Computed values

compound & system & method & remark & standard deviation over atoms of the initial-state Zn 1s shift [eV] & lowest initial-state Zn 1s binding-energy shift (relative to their mean) [eV] & highest initial-state Zn 1s binding-energy shift (relative to their mean) [eV] \\
\hline
amorphous indium gallium zinc oxide with an atomic ratio of In:Ga:Zn = 3:2:1 & 12 Zn atoms, defect-free, melt-quenched sample 5 & DFT (r2SCAN) & not checked against measurements; a learned potential made the glass & 0.16 & -0.25 & 0.25 \\